| Formula | Space group | Case | Functional | Result |
|---|---|---|---|---|
| ordered CdS0.2Se0.4Te0.4 | R3m | point defect Sb_Te (site 1 of 2), Sb doping level: 25% | PBE | unit-cell parameter a 4.428 Å; unit-cell edge length c 55.39 Å; ⟨d⟩ from the doped site to its 4 NNs 2.858 Å; lattice volume change on a per-atom basis -0.465 % |
| Ti2AlC MAX phase | P63/mmc | Ge substituting for Al, 25% Ge | PBEsol | unit-cell parameter a 3.044 Å; unit-cell edge length c 13.44 Å; ⟨d⟩ from the doped site to its 12 NNs 2.885 Å; lattice volume change on a per-atom basis -1.161 % |
| CrNbC2 | P-6m2 | - | PBE | unit-cell parameter a 2.903 Å; unit-cell edge length c 5.474 Å; ρ 7.024 g cm⁻³; average nearest-neighbor distance 2.119 Å; shortest interatomic contact 2.072 Å |
| 3C-SiC | F-43m | point defect B_C, 1 of 27 replaced | PBEsol | unit-cell parameter a 4.371 Å; ⟨d⟩ from the doped site to its 4 NNs 1.938 Å; lattice volume change on a per-atom basis 0.833 % |
| AgBiPI | R3m | - | PBEsol | unit-cell parameter a 4.074 Å; unit-cell edge length c 21.48 Å; ρ 7.660 g cm⁻³; average nearest-neighbor distance 2.797 Å; shortest interatomic contact 2.705 Å |
| L11 PtAg | R-3m | - | PBE | unit-cell parameter a 2.818 Å; unit-cell edge length c 14.31 Å; ρ 15.34 g cm⁻³; average nearest-neighbor distance 2.818 Å; shortest interatomic contact 2.818 Å |
| Sn2SeTe | R-3m | - | PBEsol | unit-cell parameter a 4.321 Å; unit-cell edge length c 21.23 Å |
| ZrVC2 | P4/mmm | +1.5% biaxial strain in the (001) plane | PBEsol | unit-cell parameter a 3.191 Å; unit-cell edge length c 4.352 Å |
| YInScAlO6 | R3 | point defect Sn_Al, 1 of 4 replaced | r2SCAN | unit-cell parameter a 5.413 Å; unit-cell edge length c 13.91 Å; ⟨d⟩ from the doped site to its 6 NNs 2.060 Å; lattice volume change on a per-atom basis 2.964 % |
| ordered Sn0.5Ge0.4Si0.1 | Cm | - | PBEsol | unit-cell parameter a 7.448 Å; b lattice parameter 4.307 Å; unit-cell edge length c 17.84 Å |
| YAlO3 | R32 | point defect N_O (next to 2 Al and 2 Y), N doping level: 4.17% | r2SCAN | unit-cell parameter a 5.355 Å; unit-cell edge length c 13.82 Å; ⟨d⟩ from the doped site to its 4 NNs 2.097 Å; lattice volume change on a per-atom basis 0.586 % |
| InBr | - | 2D form | PBEsol | unit-cell parameter a 4.479 Å; average nearest-neighbor distance 2.960 Å; thickness t measured between outermost atomic centres 3.493 Å; average distance between Br and its 5 nearest neighbours 3.162 Å |
| Zr6CuBi2 | P-62m | - | PBE | unit-cell parameter a 7.850 Å; unit-cell edge length c 3.801 Å |
| Al5P3As2 | R3m | - | PBE | unit-cell parameter a 3.956 Å; unit-cell edge length c 48.46 Å; ρ 2.865 g cm⁻³; average nearest-neighbor distance 2.402 Å; shortest interatomic contact 2.385 Å |
| BaSnGe2 | Cmcm | - | LDA | unit-cell parameter a 6.953 Å; b lattice parameter 11.72 Å; unit-cell edge length c 5.051 Å; ρ 6.475 g cm⁻³; average nearest-neighbor distance 2.870 Å; shortest interatomic contact 2.639 Å |
| ordered ZnS0.2Se0.8 | R3m | - | PBE | unit-cell parameter a 4.016 Å; unit-cell edge length c 49.19 Å; ρ 4.894 g cm⁻³; average nearest-neighbor distance 2.443 Å; shortest interatomic contact 2.360 Å |